First-principles data

r2SCAN predicts that ScFeSi in #62 has a lattice vibrational free energy at 50 K of 44 meV atom⁻¹, a lattice vibrational free energy at 100 K of 43 meV atom⁻¹, a lattice vibrational free energy at 200 K of 31 meV atom⁻¹, a lattice vibrational free energy at 298 K of 10 meV atom⁻¹, a lattice vibrational free energy at 600 K of -95 meV atom⁻¹ and a lattice vibrational free energy at 1000 K of -293 meV atom⁻¹.

r²SCAN+rVV10 gives Ge2S3 in #62 a lattice vibrational free energy at 50 K of 39 meV atom⁻¹, a lattice vibrational free energy at 100 K of 35 meV atom⁻¹, a lattice vibrational free energy at 200 K of 19 meV atom⁻¹, a lattice vibrational free energy at 298 K of -7 meV atom⁻¹, a lattice vibrational free energy at 600 K of -128 meV atom⁻¹ and a lattice vibrational free energy at 1000 K of -347 meV atom⁻¹.